Calculated properties

With r2SCAN+rVV10, we obtain for C4H8ClCuOS (space group P21/c) an effective mass of electrons of 2.80 m_0.